{"formula": "rutile GeO2", "sg": "P4_2/mnm, No. 136", "case": "interstitial argon, chemical potentials referenced to the elemental phases", "xc": "r²SCAN with HSE06 band edges", "remark": "a lower state may be missing; the guest may have taken a host atom's site; not checked against measurements", "formation energy with Fermi level in mid gap [eV]": 11.14, "most stable charge with Fermi level in mid gap [e]": 2}
{"formula": "aqueous half-reaction [Cu(C6H8N3O2)(H2O)4]⁺ + e⁻ → [Cu(C6H8N3O2)(H2O)] + 3 H2O", "case": "ligand, in any protonation state: L-histidinate", "xc": "r²SCAN-D4/SMD//B3LYP-D4 with 12 explicit outer waters", "remark": "the method's mean absolute error on like measurements is 0.30 V", "standard reduction potential vs SHE [V]": -0.26}
{"formula": "interfacial Ni in the Ir(111)/Si3N4(0001) coincidence interface (beta polymorph of Si3N4)", "case": "one solute per 1.60 nm² of interface, lattice-matched at 25:3 surface cells with a 30° twist, mismatch strain of 3.2% and 3.2% taken up by Si3N4", "xc": "DFT (r2SCAN)", "remark": "this method missed its lab check; an idealized interface, with no sites tried inside the Si3N4; the fracture surfaces are metastable", "Rice-Wang change in the work of separation per solute atom (negative if embrittling) (solute on the Ir fracture surface) [eV]": 0.25, "change in the work of separation per area (solute on the Ir fracture surface) [J/m²]": 0.03}
{"formula": "wz-Al0.75Sc0.25N with Zr and compensating vacancies on 6.25% and 2.08% of the cation lattice sites, respectively", "case": "(0001) film, 0% biaxial strain, one Al32Sc12Zr3N48 SQS, lowest-barrier unconstrained switching path found, 48 f.u.", "xc": "DFT-LDA", "remark": "not checked against measurements", "switching barrier [meV per formula unit]": 53.4}
{"formula": "4H-SiC", "sg": "P63mc", "case": "Rh on C's site, 4H polytype, quasi-cubic (k) C site, charge -1, Rh relaxed off the site", "xc": "r²SCAN + T-matrix", "remark": "not checked against measurements; the defect's scattering is probably a little low; a charged defect's resonance can depend on the cell's size", "lowest resonant phonon-scattering frequency (sharp or broad, from the scattering phase shifts) [THz]": 4.5}
{"formula": "SiCl3N(C(CH3)(NCH3))(CH3) adsorbate on Co–Si-terminated CoSi2(110)", "xc": "rev-vdW-DF2", "remark": "a lower, chelated state may have been missed", "zero-point energy change on adsorption [eV]": 0.04, "net Bader charge on the adsorbate [e]": 0.01, "work function change on adsorption (one adsorbate per 1.62 nm²) [eV]": -0.82, "highest harmonic wavenumber of the adsorbate [cm-1]": 3033}
{"formula": "clean (0001)-oriented α-Al2O3 surface", "case": "Cl atom (bonded to Sn, and to Al of the surface) of intact adsorbed SnCl4, 0.73 nm⁻² coverage", "xc": "r²SCAN ΔSCF on r²SCAN+rVV10 geometries", "remark": "not checked against measurements; partly dissociated, with a bond stretched by over 18%; at best metastable, as a reacted form is lower", "core-level Cl 2p3/2 binding-energy shift (relative to Cl bonded to Sn in gaseous SnCl4) [eV]": -1.99, "initial-state part of the Cl 2p3/2 shift (relative to Cl bonded to Sn in gaseous SnCl4) [eV]": -1.00, "final-state (screening) part of the Cl 2p3/2 shift (relative to Cl bonded to Sn in gaseous SnCl4) [eV]": -0.99}
{"formula": "ordered Hf0.5Zr0.5O2", "sg": "P2_1, No. 4", "case": "potassium substituting for hafnium, chemically ordered alloy", "xc": "hybrid DFT (HSE06)", "remark": "the host's gap may be too narrow", "transition level above valence band (+2/+1) [eV]": 0.72, "transition level below conduction band (+2/+1) [eV]": 5.01, "transition level above valence band (+1/-1) [eV]": 1.31, "transition level below conduction band (+1/-1) [eV]": 4.43, "transition level above valence band (-1/-3) [eV]": 1.66, "transition level below conduction band (-1/-3) [eV]": 4.08}
{"formula": "In at the Σ13 symmetric tilt grain boundary of bcc Mo with boundary plane (431) and tilt axis [-111]", "case": "solute swapped for a Mo atom 2.3 Å from the plane of the boundary, one per 1.01 nm² of boundary area", "xc": "DFT (r2SCAN)", "remark": "this method missed its lab check", "segregation energy from a substitutional site in bulk Mo (negative if bound) [eV]": -0.18}
{"formula": "a free-standing (-111) film of 6 cation layers cut from monoclinic (P21/c) ZrO2", "case": "with 2 H2O taken up on each face, doped with 2 La for Zr and 1 O vacancy per 44 Å² cell, dopants in the middle layers", "xc": "LDA on r²SCAN+rVV10 geometries", "remark": "not checked against measurements", "solution energy (taking up hexagonal La2O3 and giving off monoclinic ZrO2) [eV per La]": 0.716}
{"formula": "amorphous In-Ga oxide (In:Ga = 3:1)", "case": "O atom (bonded to 4 In; 1.98 Å from the defect) at interstitial H (charge +1; as a hydroxyl; nearest metals In at 2.7 Å, In at 2.7 Å, In at 2.8 Å, In at 2.9 Å and In at 3.0 Å)", "xc": "HSE06 on r²SCAN geometries", "remark": "such values missed their lab check; a learned potential made the glass; includes a lasting rearrangement of the glass", "quadrupole coupling C_Q of ¹⁷O [MHz]": -2.70}
{"formula": "O vacancy near the interface of SiO2 on Si0.75Ge0.25(110) strained to Si", "case": "2-coordinated site (all Si) in amorphous SiO2, 0.3 Å away from interface 1", "xc": "hybrid DFT (HSE06)", "remark": "one site in one model; one charge is only metastable; includes a wider rearrangement of the stack; this method missed its lab check; includes rebonding", "vertical level above valence band of Si0.75Ge0.25 (charge -1 to 0) [eV]": -0.12, "relaxation energy after the vertical transition (charge -1 to 0) [eV]": 2.74, "mass-weighted displacement ΔQ between the charge states (0/-1) [amu^½ Å]": 15.8}
{"formula": "h-BN", "sg": "P6_3/mmc, No. 194", "case": "complex formed by magnesium substituting for boron and magnesium substituting for boron, at the measured lattice, charge -2, atom: Mg with 4 N at 1.92 to 2.15 Å, part of the defect", "xc": "HSE06 ΔSCF on r²SCAN geometries", "remark": "such values missed their lab check, which had only other elements; the frozen core may make Mg's shifts 10 to 20% too large", "core-level Mg 2p binding-energy shift (relative to Mg on B's site at charge -1) [eV]": 0.22}
{"formula": "amorphous In-Ga-Zn-O (In:Ga:Zn = 1:1:2)", "case": "Zn atom (bonded to 4 O; 2.90 Å from the defect) at interstitial H (charge +1; as a hydroxyl; nearest metals Ga at 2.5 Å, In at 2.7 Å, Zn at 2.7 Å, Zn at 2.7 Å and Zn at 2.9 Å)", "xc": "DFT (r2SCAN)", "remark": "such values missed their lab check; a learned potential made the glass", "quadrupole coupling C_Q of ⁶⁷Zn [MHz]": 27.9, "field-gradient asymmetry η": 0.30}
{"formula": "a shorted capacitor of polar (Pca21) Hf0.5Zr0.5O2 (001) between Hf(0001) electrodes", "case": "8 cation planes thick, ordered alloy, hcp Hf strained to fit the film, abrupt single-domain model, polarization counted from cubic fluorite", "xc": "PBEsol on r²SCAN+rVV10 geometries", "remark": "not checked against measurements; the electrode is strained by up to 5.1%", "out-of-plane electric field in the film (negative if it opposes the polarization) [MV/cm]": 3.1}
{"formula": "isolated Ir atom dissolved in borosilicate glass (B/Si = 4/15)", "case": "q = 0, average of the lowest-energy sites of the cells", "xc": "HSE06 on r²SCAN geometries", "remark": "not checked against measurements; the glass is a bond-switching model", "solution energy (against a free Ir atom) [eV]": -1.63}